Computed values

## Nd₂NiB₁₀ (Pbam)
r2SCAN meta-GGA results
reflectance at 450 nm: 35 %
reflectance at 550 nm: 39 %
reflectance at 633 nm: 43 %
reflectance at 650 nm: 43 %

## Ag4In (I4/m)
r2SCAN meta-GGA results
reflectance at 450 nm: 67 %
reflectance at 550 nm: 70 %
reflectance at 633 nm: 80 %
reflectance at 650 nm: 83 %

## Ca₃Au₃Zn₂ (Cmcm)
r2SCAN meta-GGA results
reflectance at 450 nm: 65 %
reflectance at 550 nm: 65 %
reflectance at 633 nm: 69 %
reflectance at 650 nm: 70 %

## In5Bi (R32)
r2SCAN meta-GGA results
reflectance at 450 nm: 87 %
reflectance at 550 nm: 86 %
reflectance at 633 nm: 86 %
reflectance at 650 nm: 86 %

## Ho₂Rh₃Ge₅ (Ibam)
r2SCAN meta-GGA results
reflectance at 450 nm: 43 %
reflectance at 550 nm: 43 %
reflectance at 633 nm: 45 %
reflectance at 650 nm: 45 %

## Cu₂MnGaS₄ (I4̄2m)
r2SCAN meta-GGA results
reflectance at 450 nm: 23 %
reflectance at 550 nm: 17 %
reflectance at 633 nm: 13 %
reflectance at 650 nm: 13 %

## CaLaNi₄Ge₄ (P4/mmm)
r2SCAN meta-GGA results
reflectance at 450 nm: 42 %
reflectance at 550 nm: 41 %
reflectance at 633 nm: 41 %
reflectance at 650 nm: 41 %

## Zr4Ru3Rh (Pmmm)
r2SCAN meta-GGA results
reflectance at 450 nm: 46 %
reflectance at 550 nm: 46 %
reflectance at 633 nm: 51 %
reflectance at 650 nm: 52 %

## LaAgGa2Al4 (P4/mmm)
r2SCAN meta-GGA results
reflectance at 450 nm: 56 %
reflectance at 550 nm: 53 %
reflectance at 633 nm: 53 %
reflectance at 650 nm: 54 %

## PdRh₃Te₆ (R3)
r2SCAN meta-GGA results
reflectance at 450 nm: 53 %
reflectance at 550 nm: 52 %
reflectance at 633 nm: 50 %
reflectance at 650 nm: 50 %

## TiPt12Zn3 (P4/mmm)
r2SCAN meta-GGA results
reflectance at 450 nm: 62 %
reflectance at 550 nm: 66 %
reflectance at 633 nm: 66 %
reflectance at 650 nm: 66 %

## Ti2Pd8As (Immm)
r2SCAN meta-GGA results
reflectance at 450 nm: 57 %
reflectance at 550 nm: 59 %
reflectance at 633 nm: 57 %
reflectance at 650 nm: 58 %

## SrRuGe₃ (P6₃/mmc)
r2SCAN meta-GGA results
reflectance at 450 nm: 57 %
reflectance at 550 nm: 51 %
reflectance at 633 nm: 52 %
reflectance at 650 nm: 50 %

## Nb₂PdSe₂S₄ (C2/m)
r²SCAN+rVV10 results
reflectance at 450 nm: 37 %
reflectance at 550 nm: 35 %
reflectance at 633 nm: 35 %
reflectance at 650 nm: 35 %

## CrCo₂ZnC (P4/mmm)
r2SCAN meta-GGA results
reflectance at 450 nm: 49 %
reflectance at 550 nm: 51 %
reflectance at 633 nm: 54 %
reflectance at 650 nm: 54 %

## Mg₂CuAl (P4mm)
r2SCAN meta-GGA results
reflectance at 450 nm: 81 %
reflectance at 550 nm: 80 %
reflectance at 633 nm: 81 %
reflectance at 650 nm: 81 %